First-principles data

| Compound | Theory | Remark | Thermochemical threshold energy at 0 K [eV] |
|---|---|---|---|
| gas-phase dissociative electron attachment e⁻ + Zr(CH2tBu)Cl3 → Zr(CH2tBu)Cl2 + Cl⁻ | ωB97M-V//ωB97X-D3(BJ) | not checked against measurements | 1.52 |